Within PBEsol, RhBaSi3 (I4mm, #107) is found to have a phonon-limited resistivity at 300 K of 22.9 μΩ cm.

Within r²SCAN, Al5Zn3 (Cmmm, #65) is found to have a phonon-limited resistivity at 300 K of 4.1 μΩ cm.

ScYSb (P4/nmm, #129) was studied in r²SCAN, where its phonon-limited resistivity at 300 K equals 48.1 μΩ cm.

Within PBEsol, AlTiSc2C (P4/mmm, #123) is found to have a phonon-limited resistivity at 300 K of 30.9 μΩ cm.

Within PBEsol, Ti2ScB6 (P6/mmm, #191) (in the unit cell of ScV2B6) is found to have a phonon-limited resistivity at 300 K of 4.8 μΩ cm.

Within r²SCAN, Nb3Mo2 (I4/mmm) is found to have a phonon-limited resistivity at 300 K of 6.6 μΩ cm.

Within PBEsol, NiHfTi2 (P4/mmm, #123) is found to have a phonon-limited resistivity at 300 K of 41.4 μΩ cm.

PdRh3 (I4/mmm, #139) was studied in PBEsol, where its phonon-limited resistivity at 300 K equals 9.0 μΩ cm.

LaAg4Zn2 (I4/mmm) (on the lattice of LaAg4Al2) was studied in r²SCAN, where its phonon-limited resistivity at 300 K equals 25.5 μΩ cm.

Within PBEsol, AlZnAu2Li (P3m1, #156) is found to have a phonon-limited resistivity at 300 K of 9.8 μΩ cm.

Within PBEsol, Zn2Cd2LaBa (P-3m1, #164) is found to have a phonon-limited resistivity at 300 K of 84.5 μΩ cm.

Al2Ti (Cmcm, #63) (in the unit cell of MoAl2) was studied in r²SCAN, where its phonon-limited resistivity at 300 K equals 20.6 μΩ cm.

Within r²SCAN, AuPtCa2N (P4/mmm, #123) (remark: doubtful) is found to have a phonon-limited resistivity at 300 K of 14.1 μΩ cm.

Within PBEsol, Al2Sc6CN (Fm-3m, #225) (+2.4% [111] uniaxial strain) is found to have a phonon-limited resistivity at 300 K of 22.9 μΩ cm.

Within PBEsol, NiIrV6 (Pm-3, #200) is found to have a phonon-limited resistivity at 300 K of 64.7 μΩ cm.

TaNb2HfN4 (P3m1, #156) (in the unit cell of HfNb2VN4) was studied in PBEsol, where its phonon-limited resistivity at 300 K equals 19.5 μΩ cm.

Within r²SCAN, Zn2ZrGe (P4/mmm, #123) is found to have a phonon-limited resistivity at 300 K of 10.6 μΩ cm.

Within PBEsol, V4C2AsSe (P-6m2) is found to have a phonon-limited resistivity at 300 K of 36.1 μΩ cm.

ZnLa3Mg2 (Cmmm, #65) was studied in r²SCAN, where its phonon-limited resistivity at 300 K equals 98.3 μΩ cm.

Within PBEsol, Al2CuZr (P4/mmm, #123) is found to have a phonon-limited resistivity at 300 K of 14.6 μΩ cm.

Within r²SCAN, MoZr5Si4 (P4/m, #83) is found to have a phonon-limited resistivity at 300 K of 20.7 μΩ cm.

Within r²SCAN, Ag2Au4Y (I4/mmm, #139) is found to have a phonon-limited resistivity at 300 K of 26.0 μΩ cm.

Ga3Zn3V (R-3m, #166) was studied in r²SCAN, where its phonon-limited resistivity at 300 K equals 15.3 μΩ cm.

CuPd2Zr (I4/mmm, #139) was studied in r²SCAN, where its phonon-limited resistivity at 300 K equals 11.1 μΩ cm.

Al4RuTi (Amm2, #38) was studied in PBEsol, where its phonon-limited resistivity at 300 K equals 19.8 μΩ cm.

Ca2AuPd (P4/mmm) was studied in PBEsol, where its phonon-limited resistivity at 300 K equals 10.8 μΩ cm.

Within PBEsol, ScHf2N3 (Immm) is found to have a phonon-limited resistivity at 300 K of 10.3 μΩ cm.

InAu4Sc (Cmmm, #65) (in the unit cell of YAu4In) was studied in PBEsol, where its phonon-limited resistivity at 300 K equals 19.3 μΩ cm.

Within PBEsol, Zn3Ti (P6_3/mmc, #194) is found to have a phonon-limited resistivity at 300 K of 32.3 μΩ cm.

Mo3NbTi2N6 (R3, #146) was studied in PBEsol, where its phonon-limited resistivity at 300 K equals 26.4 μΩ cm.

Within PBEsol, CuAuLu2Ge2 (P3m1, #156) (in the unit cell of Y2AuCuGe2) (remark: doubtful) is found to have a phonon-limited resistivity at 300 K of 57.7 μΩ cm.

WNbCN (Pmma) was studied in PBEsol, where its phonon-limited resistivity at 300 K equals 16.7 μΩ cm.